DFT results

We ran harmonic transition-state theory on optB88-vdW//rev-vdW-DF2 on the decomposition of SiH4* to SiH3* + H* over silicon-terminated tetragonal MoSi2(112) with preadsorbed fluorine (14.5 atoms/nm²) (slab area 1.24 × 10⁻¹⁴ cm² per cell) (remark: the same calculation in rev-vdW-DF2 missed its lab check on clean surfaces' barriers; the surface itself rearranges; the layer rearranges into a higher form than its reference, and a lower one may exist; an adsorbed state may be short-lived; the layer has a lower arrangement that the search missed; the barrier may be too high, as the path starts above the reactants' lowest state; the saddle has no imaginary mode on a rigid slab; may include a further rebuilding of the surface) and found that its log10 of the backward rate constant in s⁻¹ (300 °C, per site at unit coverages) is 1.3.
We ran PBEsol ΔSCF on r2SCAN+rVV10 geometries on a Br atom (bonded to Si of the surface; one of 2 alike) of reacted Br2 (split into 2 × Br (on Si)) on Si(100)-p(2×2) (clean, buckled dimers) (adsorbed at a surface density of 0.85 × 10¹⁴ per cm²) (remark: not checked against measurements; other products may be lower) and found that its core-level Br 3d5/2 binding-energy shift (relative to Br bonded to Br in gaseous Br2) is -3.37 eV.
When trimethylgallium adsorbed on amorphous SiO2 with 4.1 OH per nm² (1.45 nm² cell) is calculated with rev-vdW-DF2//r2SCAN+rVV10 (remark: not checked against measurements; one patch of a glass that a learned potential made; the slab has a lower form), the molecular adsorption energy (negative if bound) is -0.57 eV.
When a H_i-B_C pair in diamond (carbon) (charge 0, C1 but nearly Cs symmetry, local vibrational mode: the 3rd highest of 3) is calculated with RPBE at r2SCAN's lattice, the harmonic wavenumber is 1380 cm-1.